First-principles data

At the r2SCAN meta-GGA level, Sc4TiS8 [R-3m] shows a magnetic moment per atom of 0.00 μ_B/atom. According to r2SCAN meta-GGA, GaSrNaF6 [No. 19] has a volume of 14.1 Å^3/atom. At the r2SCAN+rVV10 level, Al2BiAs [I-42d] shows a shear modulus μ of 34 GPa and a Young's modulus (Y) of 86 GPa. At the r2SCAN meta-GGA level, Sc4ON3 [Cmmm] shows a r.m.s. velocity on the Fermi surface of 7.71 10⁵ m/s, an a-axis plasma frequency of 4.76 eV, a Drude plasma frequency for E ∥ b of 4.78 eV and a c-axis plasma frequency of 4.89 eV. According to r2SCAN meta-GGA, ZrHf2C2 [No. 12] has an E_form of -0.92 eV/atom. According to r2SCAN meta-GGA, perovskite GaPrO3 (1 2 1) has a surface energy σ of 1.29 J/m2. At the r2SCAN meta-GGA level, Zr2N (1 0 1) [No. 136] shows an E_vac − E_F of 3.04 eV. According to Meep, on r2SCAN+rVV10 with the gap of HSE06, MgAs2 [No. 98] has a wire-grid extinction ratio (ER) at λ = 365 nm of 45.5 dB and a transmission of the wire grid at 365 nm of 57 %. According to r2SCAN+rVV10, ordered In0.75Al0.25Sb (1 0 0) [No. 215] has a surface energy σ of 0.44 J/m2. At the r2SCAN+rVV10 level, Y4GeTe3 [No. 65] shows an E_form of -1.53 eV/atom. According to r2SCAN+rVV10, Mg6TiO8 [Fm-3m] has a mass density of 3.60 g/cc, a decomposition energy (negative if stable) of 35 meV/atom and an atomisation energy per atom of 5.65 eV/atom. At the r2SCAN meta-GGA level, TbMn4Al8 [I4/mmm] (remark: 4f moments left out) shows a highest magnetic moment on any atom of 2.75 Bohr magnetons, a magnetization of 0.00 T, an unsigned degree of spin polarisation at E_F of 0.00 % and an energy of the lowest non-ferromagnetic order relative to the ferromagnetic state of -21 meV per magnetic atom.